DFT results

B2 Cr1 Ga1 O6 (R-3, rhombohedral), Zn substituting for B, site fraction 1/8 by PBEsol+U → total magnetic moment per cell 11 μB, largest local magnetic moment (spin contribution) 2.896 μB